Computed values

Within scalar-relativistic r²SCAN, the cadmium–barium neutral-atom pair in isolation (lowest electronic state found) is found to have an E(HOMO) at a distance of 2.4 Å of -2.42 eV, an E(HOMO) at a distance of 2.6 Å of -2.92 eV, an E(HOMO) at a distance of 2.8 Å of -2.92 eV, an E(HOMO) at a distance of 3 Å of -2.78 eV, an E(HOMO) at a distance of 3.25 Å of -2.62 eV and an E(HOMO) at a distance of 3.5 Å of -2.99 eV.
The I3 (T2) fault on the (0001) plane of hexagonal OZn (P6_3mc) (repeated every 52 Å) was studied in HSE06 on r²SCAN geometries (remark: may be wrong, to judge by measurements), where its computed band gap reduction equals 0.061 eV, its ΔEv relative to the perfect crystal equals 0.035 eV and its ΔEc relative to the perfect crystal (positive = higher in energy) equals -0.026 eV.